DFT results

When the (31-44) twin boundary in hcp Ti is calculated with r²SCAN (remark: not checked against measurements; r2SCAN puts another bulk phase lower; may depend on the cell's size), the work of separation is 3.33 J/m².